{"formula": "SrB2PbO6", "sg": "R-3, No. 148", "xc": "DFT (PBEsol)", "harmonic mean of the directional hole effective masses [m₀]": 2.333}
{"formula": "RbCdCl2Br", "sg": "P4/mmm, No. 123", "xc": "r2SCAN+D3(BJ)", "harmonic mean of the directional hole effective masses [m₀]": 0.540}
{"formula": "CuInSi2O6", "sg": "R3, No. 146", "case": "+0.5% (0001) biaxial strain", "xc": "HSE06 hybrid DFT", "remark": "doubtful", "harmonic mean of the directional hole effective masses [m₀]": 3.751}
{"formula": "HgBr2", "sg": "Cmc21", "xc": "DFT-LDA", "remark": "doubtful", "harmonic mean of the directional hole effective masses [m₀]": 1.248}